Computed values

r2SCAN gives monoclinic Au3AgSr2 [Cm, no. 8] a rigidity modulus of 20.9 GPa, a Young modulus of 55.9 GPa, a negative ratio of transverse to axial strain of 0.34, a ρ of 9.75 g/cm3, a bulk modulus of 53.8 GPa and an A^U of 0.49. r2SCAN predicts that orthorhombic Ag3Sr2 [Cmcm, no. 63] has a rigidity modulus of 14.6 GPa, a Young modulus of 38.6 GPa, a negative ratio of transverse to axial strain of 0.32, a ρ of 5.74 g/cm3, a bulk modulus of 34.0 GPa and an A^U of 0.36. r2SCAN+U gives monoclinic Ni3O4 [C2/m, no. 12] a rigidity modulus of 83.2 GPa, a Young modulus of 213 GPa, a negative ratio of transverse to axial strain of 0.28, a ρ of 5.79 g/cm3, a bulk modulus of 162 GPa and an A^U of 0.16. r2SCAN predicts that monoclinic Ti8C2N3 [C2/m, no. 12] has a rigidity modulus of 111 GPa, a Young modulus of 278 GPa, a negative ratio of transverse to axial strain of 0.26, a ρ of 4.84 g/cm3, a bulk modulus of 191 GPa and an A^U of 0.39. r2SCAN+U gives tetragonal RhCoBa2O6 [I4/mmm, no. 139] a rigidity modulus of 79.6 GPa, a Young modulus of 202 GPa, a negative ratio of transverse to axial strain of 0.27, a ρ of 6.89 g/cm3, a bulk modulus of 144 GPa and an A^U of 0.35. r2SCAN gives monoclinic AuPt2Pd4 [C2/m, no. 12] a rigidity modulus of 46.6 GPa, a Young modulus of 129 GPa, a negative ratio of transverse to axial strain of 0.39, a ρ of 15.6 g/cm3, a bulk modulus of 194 GPa and an A^U of 1.5. r2SCAN predicts that LuAsO4 [I41/amd] has a rigidity modulus of 67.8 GPa, a Young modulus of 177 GPa, a negative ratio of transverse to axial strain of 0.31, a ρ of 6.91 g/cm3, a bulk modulus of 148 GPa and an A^U of 1.7. r2SCAN gives cubic Ir4Ca3Ge13 [Pm-3n, no. 223] a rigidity modulus of 61.4 GPa, a Young modulus of 155 GPa, a negative ratio of transverse to axial strain of 0.26, a ρ of 8.23 g/cm3, a bulk modulus of 108 GPa and an A^U of 0.13.